Relaxed structures from a DFT study of the aqueous equilibrium [Sn(C2H3O2)(OH)3(H2O)2] ⇌ [Sn(C2H3O2)(OH)4(H2O)]⁻ + H⁺; ligand, in any protonation state: acetate

They can include metastable forms and fragments. Learned potentials proposed many of the starting structures.

A dissolved species (2 C, 7 H, 6 O and 1 Sn atoms, charge -1, singlet), relaxed in B3LYP-D4 in a continuum of water:
16
pbc="F F F"
Sn 1.203 0.253 0.045
O -0.97 0.354 0.815
C -1.377 -0.407 -0.118
C -2.825 -0.761 -0.258
O -0.518 -0.84 -0.954
H -3.274 -0.057 -0.98
H -2.935 -1.776 -0.66
H -3.348 -0.659 0.701
O 1.445 -1.361 1.273
O 2.71 -0.491 -1.091
O 0.682 1.74 -1.259
O 1.993 1.607 1.342
H 2.828 0.057 -1.882
H 0.797 -1.337 1.993
H 2.373 1.149 2.109
H 1.216 2.529 -1.077

A dissolved species (2 C, 9 H, 7 O and 1 Sn atoms, charge -1, singlet), relaxed in B3LYP-D4 in a continuum of water:
19
pbc="F F F"
Sn 0.673 0.001 -1.097
O 0.165 -0.339 0.991
C -0.889 -0.047 1.67
C -0.828 -0.384 3.139
O -1.914 0.482 1.182
H -1.771 -0.14 3.643
H -0.605 -1.456 3.258
H -0.001 0.175 3.604
O 0.957 0.195 -3.116
O 0.854 1.995 -0.676
O -1.488 0.676 -1.347
O 2.568 -0.509 -0.518
O -0.048 -1.895 -1.342
H 1.234 1.1 -3.325
H 0.044 -2.158 -2.271
H 3.155 -0.511 -1.29
H 1.727 2.149 -0.283
H -1.822 0.651 -0.389
H -2.011 0.017 -1.833

A dissolved species (2 C, 7 H, 6 O and 1 Sn atoms, charge -1, singlet), relaxed in B3LYP-D4 in a continuum of water:
16
pbc="F F F"
Sn -0.711 0.186 -0.894
O -0.014 0.606 1.242
C 0.896 -0.28 1.174
C 1.837 -0.508 2.316
O 1.003 -0.943 0.092
H 2.681 0.193 2.199
H 1.344 -0.293 3.272
H 2.232 -1.532 2.298
O -2.066 1.697 -1.034
O 0.801 1.413 -1.517
O -0.806 -0.895 -2.614
O -1.972 -1.121 0.046
H -2.937 1.385 -0.741
H 0.426 2.202 -1.938
H -0.222 -0.507 -3.285
H -2.49 -1.603 -0.617

A dissolved species (2 C, 9 H, 7 O and 1 Sn atoms, charge -1, singlet), relaxed in B3LYP-D4 in a continuum of water:
19
pbc="F F F"
Sn 0.806 -0.001 -1.021
O 0.235 -0.181 1.067
C -0.908 -0.107 1.652
C -0.894 -0.374 3.137
O -1.982 0.157 1.065
H -1.884 -0.211 3.58
H -0.58 -1.416 3.308
H -0.151 0.276 3.622
O 1.234 0.39 -2.986
O 1.117 1.957 -0.528
O -1.371 0.62 -1.393
O 2.609 -0.724 -0.396
O 0.054 -1.877 -1.326
H 1.082 -0.403 -3.523
H -0.822 -1.827 -1.736
H 3.216 -0.784 -1.149
H 1.454 2.435 -1.301
H -1.439 1.567 -1.601
H -1.776 0.501 -0.471

A dissolved species with 12 outer waters (2 C, 31 H, 18 O and 1 Sn atoms, charge -1, singlet), relaxed in B3LYP-D4 in a continuum of water:
52
pbc="F F F"
Sn 0.706 -0.007 -0.481
O 1.154 0.545 1.662
C 1.864 -0.501 1.846
C 2.489 -0.776 3.173
O 1.993 -1.295 0.863
H 2.93 0.145 3.577
H 1.69 -1.096 3.862
H 3.242 -1.569 3.097
O -0.372 1.676 -0.908
O 2.464 0.931 -0.993
O 0.775 -1.215 -2.111
O -0.916 -0.962 0.316
H -1.096 1.765 -0.255
H 2.312 1.897 -1.076
H 1.569 -1.012 -2.653
H -1.337 -1.623 -0.285
O -1.159 -1.597 2.914
H -1.716 -2.388 2.964
H -1.042 -1.422 1.94
O 3.167 -0.226 -3.326
H 3.934 -0.797 -3.172
H 3.049 0.281 -2.481
O -2.289 1.4 -2.916
H -1.554 1.522 -2.269
H -3.097 1.392 -2.353
O -2.148 -2.863 -1.321
H -2.123 -2.301 -2.132
H -1.321 -3.39 -1.39
O -1.593 -1.216 -3.501
H -0.695 -1.205 -3.09
H -1.923 -0.298 -3.346
O -2.344 0.745 3.622
H -3.023 0.643 4.305
H -1.976 -0.163 3.46
O -2.608 1.08 0.853
H -2.086 0.256 0.672
H -2.675 1.108 1.832
O 0.083 2.176 3.689
H 0.529 1.642 3
H -0.797 1.752 3.769
O 1.471 3.638 -1.112
H 1.446 4.004 -2.008
H 0.678 3.045 -1.053
O -4.448 1.291 -1.131
H -3.866 1.242 -0.331
H -4.92 2.133 -1.048
O 4.662 0.623 0.584
H 3.859 0.745 0.014
H 5.241 1.363 0.353
O 0.474 -3.848 -1.529
H 0.666 -4.363 -2.327
H 0.675 -2.907 -1.772

A dissolved species with 12 outer waters (2 C, 33 H, 19 O and 1 Sn atoms, charge -1, singlet), relaxed in B3LYP-D4 in a continuum of water:
55
pbc="F F F"
Sn -0.411 0.201 0.175
O -0.432 -0.118 2.307
C -1.284 0.21 3.216
C -0.85 -0.076 4.632
O -2.398 0.727 2.98
H -1.617 0.229 5.353
H -0.645 -1.153 4.735
H 0.092 0.457 4.835
O -0.599 0.521 -1.852
O -0.087 2.203 0.515
O -2.559 0.732 0.399
O 1.578 -0.288 0.249
O -1.068 -1.727 0.008
H -0.244 1.395 -2.096
H -0.596 -2.253 -0.676
H 2.103 0.341 -0.301
H 0.494 2.339 1.3
H -2.687 0.777 1.398
H -3.139 0 0.051
O -2.907 -0.128 -3.092
H -3.426 0.678 -3.232
H -2.069 0.177 -2.649
O 2.613 -2.523 -0.849
H 2.211 -1.746 -0.375
H 1.834 -2.989 -1.218
O 3.106 1.37 -1.403
H 3.176 0.673 -2.092
H 2.407 1.992 -1.701
O 1.505 2.563 2.779
H 2.157 3.271 2.665
H 2.033 1.725 2.78
O 0.169 -3.267 -1.983
H -0.29 -4.031 -2.362
H 0.239 -2.588 -2.708
O 3.209 -0.935 -2.988
H 3.114 -1.585 -2.241
H 3.962 -1.237 -3.516
O -3.665 -1.446 -0.759
H -2.753 -1.745 -0.515
H -3.538 -1.055 -1.655
O 0.497 -1.181 -3.653
H 1.468 -1.071 -3.559
H 0.112 -0.537 -3.003
O -1.703 -3.133 2.227
H -1.457 -2.623 1.41
H -2.251 -3.862 1.904
O 2.748 0.124 2.625
H 2.327 -0.085 1.744
H 3.699 0.166 2.447
O 0.906 3.027 -1.819
H 0.562 2.886 -0.893
H 0.829 3.975 -2.001
O -2.129 3.94 0.853
H -1.404 3.271 0.73
H -2.939 3.409 0.875
